| formula | case | functional | remark | defect transition energy (+2/0) measured upward from the top of the β-Ga2O3 valence band [eV] |
|---|---|---|---|---|
| N on O's site with added H near the interface of amorphous Al2O3 on β-Ga2O3(-201) | 3.3 Å on the β-Ga2O3 side of interface 1 | HSE06 | one site in one model; this method missed its lab check | 1.25 |
| an O vacancy near the interface of amorphous SiO2 on β-Ga2O3(-201) | 0.9 Å into the β-Ga2O3 from interface 2, at a site bonded to 3 Ga | TASK | one site in one model; not converged with the cell's size; the same calculation in HSE06 missed its lab check | 1.70 |